Calculations on a Mn atom occupying a Ga lattice site complexed with an In atom occupying a Ga lattice site in wurtzite GaN (charge +1, spin 3/2, about C1 symmetry, nucleus: Ga with 4 N at 1.93 to 1.99 Å, 3.21 Å from the atom with the most spin) with hybrid DFT (HSE06) yield a ⁶⁹Ga quadrupole coupling constant of 13.3 MHz, an EFG asymmetry parameter η of 0.52, a ∫(ρ↑ − ρ↓) dV over the atom's Voronoi cell of 0.011 electrons, a s-orbital spin population in the atom's PAW sphere of 0.004 electrons and a local p-channel spin population (PAW-sphere projection) of 0.009 electrons. With hybrid DFT (HSE06), we obtain for a Ge atom occupying a Ga lattice site complexed with a Ca atom occupying a Ga lattice site in beta-Ga2O3 [C2/m] (charge +1, spin 1/2, on the Ga site with 4 O at a mean 1.84 Å and the Ga site with 6 O at a mean 2.00 Å, about C1 symmetry, nucleus: Ga with 4 O at 1.81 to 1.91 Å, 1.91 Å from the atom with the most spin) a ⁶⁹Ga quadrupole coupling constant of 37.4 MHz, an EFG asymmetry parameter η of 0.21, a ∫(ρ↑ − ρ↓) dV over the atom's Voronoi cell of -0.005 electrons, a s-orbital spin population in the atom's PAW sphere of -0.004 electrons, a local p-channel spin population (PAW-sphere projection) of -0.009 electrons and a d-orbital spin population in the atom's PAW sphere of 0.005 electrons.